Simulation summary

| crystal | symmetry | case | functional | remark | result |
|---|---|---|---|---|---|
| Yb2MnS4 | Fd-3m | neutral Yb vacancy, 28-atom cell, from the pure elements | PBEsol | doubtful | formation energy 6.14 eV |
| MoMnFeAl | P4mm, tetragonal | substitutional titanium on the manganese site, 1 in 8 | r2SCAN | - | lattice constant a 2.956 Å; lattice constant c 5.785 Å; mean distance from the doped site to its 14 nearest neighbours 2.750 Å; change in volume per atom 1.652 % |
| LaCoSb2 | P4/nmm | (100) surface, 10.9 Å film | HSE06 | doubtful: it includes the strain energy of another functional's geometry | surface energy 0.88 J/m2 |
| ordered Mg₀.₂₅Cd₀.₂₅Zn₀.₂₅Hg₀.₂₅S | I4̄, tetragonal | - | r²SCAN0 | - | energy of mixing from MgCdHg2S4 and MgCdZn2S4 in the I-42m structure -4.056 meV/atom |